| crystal | system | theory | remark | result |
|---|---|---|---|---|
| a free-standing (011) film of 8 cation layers cut from monoclinic (P21/c) HfO2 | with 3 NH3 taken up on each face per 37 Å² cell | LDA on r²SCAN+rVV10 geometries | not checked against measurements | specific surface energy (mean of both faces, relative to the crystal and free NH3 at 0 K) 0.0 J m⁻²; relative energy (references: bulk monoclinic P21/c and free NH3, 0 K) -5.8 meV per cation; adsorption energy per NH3 relative to the bare film (negative if favorable) -1.436 eV |
| reactant complex of the gas-phase reaction Hf(CH3O)(MeCp)2(CH3) + Si(OH)(NH2)3 → Hf(OSi(NH2)3)(CH3O)(MeCp)(CH3) + MeCpH | singlet; second reactant: a molecular model of a silanol on nitride; surface modeled: silicon nitride; MeCpH: 1-methylcyclopentadiene | ωB97X-D3(BJ) | - | entropy with respect to the infinitely separated reactants (298 K, 1 bar) -188.3 J/(mol K); Hirshfeld partial charge summed over the first reactant's atoms 0.08 e |
| polar o-ZrO2 with 6.25% of the cations replaced by Sr and 3.12% of the O sites left vacant as compensation | ε_biax = 0%, (001) film, one Zr30Sr2O62 SQS, monodomain, axes: 1 long, 3 along P (P = 0 in fluorite) | r²SCAN+rVV10 | not checked against measurements | elastic constant C44 82 GPa; elastic constant C55 73 GPa; elastic constant C66 99 GPa |
| zinc blende GaN doped with 4.17% In on the cation sites | cell and ions relaxed to zero stress, single Ga46In2N48 SQS cell | HSE06 on r²SCAN+rVV10 geometries | not checked against measurements | total energy relative to the wurtzite structure 19.1 meV per formula unit |
| amorphous In-Ga-Zn-O (In:Ga:Zn = 1:4:1) | O atom (bonded to 2 Ga and 1 Zn at 1.82 to 1.97 Å), no defects, quench #2 | HSE06 on r²SCAN geometries | such values missed their lab check; a learned potential made the glass | nuclear quadrupole coupling constant C_Q of ¹⁷O 5.14 MHz |
| O* on clean α-Al2O3(1-102) | 0.82 adsorbates per nm² | r²SCAN+rVV10 | - | substrate deformation energy E_def,sub 1.28 eV; interaction energy between the distorted adsorbate and distorted surface -3.07 eV; dispersion component of the adsorption energy from the nonlocal correlation functional -0.08 eV; change in zero-point energy upon adsorption 0.09 eV; ω_max of the adsorbate (harmonic) 876 cm-1 |
| gaseous GaMe2(CH2SiMe3) | name: dimethyl(trimethylsilylmethyl)gallium | B2GP-PLYP-D3(BJ)//ωB97X-D3(BJ) | not checked against measurements; the ion is at best metastable | AEA -0.05 eV; negative-ion vertical detachment energy 0.73 eV |
| gas-phase abstraction SiH(N(CH3)2)3 + OH → Si(N(CH3)2)3 + H2O | - | ωB97X-D3(BJ) | - | activation entropy at 298 K and 1 bar relative to the separated reactants on the doublet surface -134.1 J/(mol K); ΔZPE‡ (doublet, relative to separated reactants) 5.7 kJ/mol |